Computed values

compound; system; functional; remark; adsorption energy difference from the bare surface (positive if weaker) [eV]
Ru(acac)(CO)2 adsorbed on Ru(0001) precovered with 15.7 Si per nm²; 1.59 nm² cell, acac: acetylacetonate; RPBE//rev-vdW-DF2; "the same calculation in rev-vdW-DF2 missed its lab check on clean surfaces; the search may have missed a lower arrangement of the layer; it binds differently on the clean surface"; -1.18
MoO2Cl adsorbed on Mo(110) precovered with 16.9 Si per nm²; 1.12 nm² cell; rev-vdW-DF2; "this method missed its lab check on clean surfaces; an adsorbed state may be short-lived"; 1.76